Calculated properties

isolated Mn atom on substrate-free 1H-WS$_{2}$ single layer with two side-by-side through-thickness S divacancies, at the top of the penetration barrier
functional: r²SCAN+rVV10
distortion energy of the sheet: 3.04 eV

alpha-Ti (P6$_{3}$/mmc, No. 194), gold–vacancy pair moving on the titanium sublattice, path: the lowest for long-range travel within one plane
functional: r²SCAN
remark: a rival form or path lies close; the same calculation in PBEsol missed its lab check
volume of migration, defined as +∂E$_{m}$/∂p: 0.4 Å³
rate of change of the diffusion barrier with equibiaxial tensile strain in the (001) plane: -61 meV/%
smallest signed change in migration barrier per unit tensile strain over all orientations, uniaxial stress along [100]: -58 meV/%
maximum strain derivative of the migration barrier over orientations, uniaxial stress along [100] (tensile strain positive): 59 meV/%

clean surface of InGaZnO$_{4}$ in the amorphous phase, surface Zn atom (bonded to 3 O, and to Cl of the adsorbate; 1.2 Å below the adsorbate-free surface's top heavy atom) beside intact adsorbed SiCl4, coverage 0.86 × 10¹⁴ cm⁻²
functional: r²SCAN+rVV10
remark: one small patch, and a learned potential made the glass; at best metastable, as a reacted form is lower
shortest Zn–O bond length: 1.83 Å
longest Zn-O bond distance: 2.05 Å
Zn–Cl(ads) bond length: 2.35 Å

gaseous Ru(CO)2(PH3), name: dicarbonyl(phosphine)ruthenium
functional: binary-encounter-Bethe (BEB) theory on Hartree-Fock orbitals with an ωB97M-V threshold
remark: not checked against measurements; Hartree-Fock's electronic state may differ from DFT's
⟨σ$_{ion}$ v⟩ for Maxwellian electrons at kT_e = 2 eV: 1.1e-15 m³/s
⟨σ$_{ion}$ v⟩ for Maxwellian electrons at kT_e = 3 eV: 5.8e-15 m³/s
⟨σ$_{ion}$ v⟩ for Maxwellian electrons at kT_e = 5 eV: 2.8e-14 m³/s
⟨σ$_{ion}$ v⟩ for Maxwellian electrons at kT_e = 10 eV: 1.2e-13 m³/s

cleavage of the Si–O bond by aqueous HF$_{2}$⁻ in the Si(OSiH$_{3}$)(OH)$_{2}$-OH cluster model of SiO$_{2}$, associative pathway, 3 additional explicit waters, etchant concentration 1 mol/L
functional: ωB97M-V/SMD//B3LYP-D4
remark: this method missed its lab check
free energy of the product complex with respect to the isolated reactants at 25 °C: 0.8 kJ mol⁻¹

amorphous SiO$_{2}$ surface with OH at an areal density of 4.1 nm⁻², surface O atom (bonded to Si, and to Si of the adsorbate; accepting an H bond from O; 1.2 Å below the adsorbate-free surface's top heavy atom) beside reacted SiH2 (inserted into a surface Si-O bond), coverage 0.69 × 10¹⁴ cm⁻²
functional: r²SCAN ΔSCF on r²SCAN+rVV10 geometries
remark: its lab check passed, but had no case like this; one small patch, and a learned potential made the glass; the surface is metastable, as it has a lower form; other products may be lower
O 1s XPS binding energy referred to the vacuum level of the surface before adsorption and calibrated to a single measured peak: 538.34 eV
O 1s chemical shift referenced to the substrate's own O 1s line: 0.13 eV
initial-state contribution to the O 1s core-level shift relative to the substrate peak: 0.30 eV
final-state term of ΔE$_{B}$(O 1s) relative to the substrate peak: -0.17 eV

a Wulff-shaped particle of tetragonal (P42/nmc) ZrO2, bare, from bulk and surface energies alone
functional: LDA on r²SCAN+rVV10 geometries
remark: the same calculation in r2SCAN+rVV10 missed its lab check; rough under about 2 nm
equivalent sphere diameter below which it is more stable than the monoclinic (P21/c) phase (at that phase's density): 0.67 nm

gas-phase dissociative electron attachment e⁻ + SiH3(NHtBu) → SiH3 + NHtBu⁻
functional: PBE0-D3(BJ)//ωB97X-D3(BJ)
remark: not checked against measurements
0 K thermochemical threshold energy: 3.30 eV

dissociative electron attachment to gas-phase TeCl producing Te⁻ and Cl
functional: B2GP-PLYP-D3(BJ)//ωB97X-D3(BJ)
remark: not checked against measurements
0 K thermochemical threshold energy: 0.73 eV

diamond cubic Si (Fd-3m), B on Si's site next to N on Si's site, charge -1, C3v symmetry
functional: HSE06 at r²SCAN's lattice
average distance between the defect N and its 3 neighbouring Si atoms in a supercell of 64 lattice sites sampled at a single k-point: 1.841 Å
average distance between the defect B and its 3 neighbouring Si atoms in a supercell of 64 lattice sites sampled at a single k-point: 2.017 Å

an isolated pair of neutral F and Ca atoms, lowest electronic state found, relative to the separate atoms
functional: scalar-relativistic LDA
remark: not checked against measurements
interaction energy at a separation of 1.5 Å: -3.789 eV
interaction energy at a separation of 1.6 Å: -5.349 eV

dissociation of adsorbed AlF$_{2}$ into adsorbed AlF and F on Rh(211)
functional: harmonic transition-state theory on RPBE//rev-vdW-DF2
log₁₀ of the forward rate constant k$_{f}$ (s⁻¹) at 200 °C: 5.1
log₁₀ of the forward rate constant k$_{f}$ (s⁻¹) at 300 °C: 6.4
log₁₀ of the forward rate constant k$_{f}$ (s⁻¹) at 400 °C: 7.3
common logarithm of the rate constant of the back reaction in s⁻¹ per site, at 300 °C and unit coverages: 9.1